compound & theory & remark & result \\
\hline
amorphous Ge$_{38}$Si$_{25}$Se$_{37}$ & r2SCAN with HSE06's shift & a learned potential made the glass; this method failed a lab check: Tauc gap, between like materials & calculated Tauc optical gap 1.01 eV \\
amorphous 85.7HfO$_{2}$·5.7Y$_{2}$O$_{3}$·4.6La$_{2}$O$_{3}$·4Al$_{2}$O$_{3}$ & r2SCAN with HSE06's shift & a learned potential made the glass & calculated Tauc optical gap 5.58 eV; optical constant n at 633 nm 2.045 \\
amorphous 44.3HfO$_{2}$·24.7ZrO$_{2}$·3.1La$_{2}$O$_{3}$·27.8TeO$_{2}$ & r2SCAN with HSE06's shift & a learned potential made the glass & calculated Tauc optical gap 4.17 eV; optical constant n at 633 nm 2.107 \\
amorphous Si$_{0.84}$Mg$_{0.16}$O$_{0.424}$N$_{0.944}$ & r2SCAN with HSE06's shift & a learned potential made the glass & calculated Tauc optical gap 4.84 eV; optical constant n at 633 nm 1.871 \\
amorphous Al$_{0.55}$Si$_{0.45}$O$_{1.05}$N$_{0.45}$ & r2SCAN with HSE06's shift & a learned potential made the glass & calculated Tauc optical gap 5.38 eV; optical constant n at 633 nm 1.746 \\
amorphous 56.1SiO$_{2}$·27.3Ta$_{2}$O$_{5}$·16.5La$_{2}$O$_{3}$ & r2SCAN with HSE06's shift & a learned potential made the glass & calculated Tauc optical gap 5.17 eV; optical constant n at 633 nm 1.842 \\
amorphous 69.3SiO$_{2}$·11.7B$_{2}$O$_{3}$·19ZrO$_{2}$ & r2SCAN with HSE06's shift & a learned potential made the glass & calculated Tauc optical gap 5.96 eV; optical constant n at 633 nm 1.581 \\
amorphous Ge$_{33}$Te$_{38}$Se$_{29}$ & r2SCAN with HSE06's shift & a learned potential made the glass; this method failed a lab check: Tauc gap, between like materials & calculated Tauc optical gap 0.912 eV \\
amorphous 51HfO$_{2}$·30SrO·19ZrO$_{2}$ & r2SCAN with HSE06's shift & a learned potential made the glass & calculated Tauc optical gap 5.33 eV; optical constant n at 633 nm 1.968 \\
amorphous 57.3Ta$_{2}$O$_{5}$·24.5La$_{2}$O$_{3}$·18.2SiO$_{2}$ & r2SCAN with HSE06's shift & a learned potential made the glass & calculated Tauc optical gap 4.89 eV; optical constant n at 633 nm 2.019 \\
amorphous Ge$_{28}$Te$_{45}$Se$_{10}$S$_{17}$ & r2SCAN with HSE06's shift & a learned potential made the glass; this method failed a lab check: Tauc gap, between like materials & calculated Tauc optical gap 1.02 eV \\
amorphous 71.7SiO$_{2}$·21.4MgO·7Al$_{2}$O$_{3}$ & r2SCAN with HSE06's shift & a learned potential made the glass & calculated Tauc optical gap 6.28 eV; optical constant n at 633 nm 1.509 \\
amorphous Al43B30Si27 oxynitride with 5% N & r2SCAN with HSE06's shift & a learned potential made the glass & calculated Tauc optical gap 6.28 eV; optical constant n at 633 nm 1.571 \\
amorphous Ge$_{19}$Si$_{11}$As$_{29}$Se$_{41}$ & r2SCAN with HSE06's shift & a learned potential made the glass; this method failed a lab check: Tauc gap, between like materials & calculated Tauc optical gap 1.23 eV \\
amorphous Ga23La22Te55 oxide & r2SCAN with HSE06's shift & a learned potential made the glass & calculated Tauc optical gap 3.76 eV; optical constant n at 633 nm 2.042 \\
amorphous As$_{50}$Sb$_{9}$P$_{9}$S$_{32}$ & r2SCAN with HSE06's shift & a learned potential made the glass; this method failed a lab check: Tauc gap, between like materials & calculated Tauc optical gap 1.04 eV \\
amorphous 78.7HfO$_{2}$·12.4Y$_{2}$O$_{3}$·9SrO & r2SCAN with HSE06's shift & a learned potential made the glass & calculated Tauc optical gap 5.50 eV; optical constant n at 633 nm 2.044 \\
amorphous Nb72Ba28 oxide & r2SCAN with HSE06's shift & a learned potential made the glass & calculated Tauc optical gap 4.48 eV; optical constant n at 633 nm 2.006 \\
amorphous Ge$_{43}$As$_{26}$Te$_{31}$ & r2SCAN with HSE06's shift & a learned potential made the glass; this method failed a lab check: Tauc gap, between like materials & calculated Tauc optical gap 0.393 eV \\
amorphous 38.9In$_{2}$O$_{3}$·36.1SnO$_{2}$·25SiO$_{2}$ & r2SCAN with HSE06's shift & a learned potential made the glass & calculated Tauc optical gap 2.63 eV; optical constant n at 633 nm 1.975 \\
amorphous 79.5HfO$_{2}$·20.5Al$_{2}$O$_{3}$ & r2SCAN with HSE06's shift & a learned potential made the glass & calculated Tauc optical gap 5.65 eV; optical constant n at 633 nm 1.982 \\
amorphous Hf$_{0.8}$Al$_{0.11}$Zr$_{0.09}$O$_{1.439}$N$_{0.337}$ & r2SCAN with HSE06's shift & a learned potential made the glass & calculated Tauc optical gap 3.94 eV; optical constant n at 633 nm 2.205 \\
amorphous Hf$_{0.58}$Al$_{0.42}$O$_{1.069}$N$_{0.48}$ & r2SCAN with HSE06's shift & a learned potential made the glass & calculated Tauc optical gap 3.93 eV; optical constant n at 633 nm 2.135 \\
amorphous Si59Ca41 oxynitride with 17% N & r2SCAN with HSE06's shift & a learned potential made the glass & calculated Tauc optical gap 5.61 eV; optical constant n at 633 nm 1.696 \\